DFT results

Q: What does r2SCAN meta-GGA give for AuYO (space group No. 129)?
A: The mean Bader effective charge QB of Y is 2.12 e, the mean Bader effective charge QB of Au is -0.70 e and the mean Bader effective charge QB of O is -1.42 e.

Q: What does r2SCAN meta-GGA give for Nb₄BTe₅ (space group No. 12)?
A: The number of electrons in occupied 5p states per Te atom is 4.2 and the mean energy of the filled tellurium 5p states measured from the Fermi level is -3.15 eV.

Q: What does r2SCAN meta-GGA give for Al₄Cu₂Ir (space group No. 65)?
A: The abs. cross section per particle volume (small sphere in water, 400–700 nm) is 11 μm²/μm³ and the abs. cross section per particle volume (small sphere in water, 700–1350 nm) is 7.3 μm²/μm³.

Task: estimate the r2SCAN meta-GGA result for the 119Sn Mössbauer spectrum of Sn₂AlGaSr₃ (space group No. 44).
Answer: site-averaged isomer shift δIS (CaSnO₃ or SnO₂ reference) 1.84 mm/s

Q: What does r2SCAN meta-GGA give for RhNiScY (space group No. 216)?
A: The DOS at the Fermi level is 0.57 per eV per atom.

Q: What does r2SCAN meta-GGA give for Ru₅TaSc₄ (space group No. 123) (remark: metallic, and in good metals electrons carry most of the heat)?
A: The Pugh's ductility index (B/G) is 2.24, the vl is 5.57 km s⁻¹, the S-wave velocity VS is 2.95 km s⁻¹, the average sound velocity is 3.29 km s⁻¹, the θ_Debye is 388 K and the κL,min is 1.0 W/mK.

Task: estimate the r2SCAN shifted to the HSE06 gap + spin-orbit coupling result for LuNaTe₂ (space group No. 166).
Answer: index of refraction at 589 nm for light polarized perpendicular to the c-axis 2.94 and real part of the refractive index for E ∥ c at 589 nm 2.65

Q: What does r2SCAN meta-GGA give for LiGe₂N₃ (space group No. 36)?
A: The electron m* (∥ c) is 0.27 m_e, the electron effective mass along [010] is 0.34 m_e and the effective electron mass in the a direction is 0.36 m_e.